Computed values

| Crystal | Space group | Theory | Result |
|---|---|---|---|
| AlIr$_{2}$La$_{2}$ | No. 71 | DFT-r2SCAN | average La Bader charge 1.40 e; average Ir Bader charge -2.11 e; average Al Bader charge 1.42 e |
| HgPd$_{3}$Hf$_{2}$ | No. 99 | DFT-r2SCAN | average Hf Bader charge 1.77 e; average Pd Bader charge -0.95 e; average Hg Bader charge -0.70 e |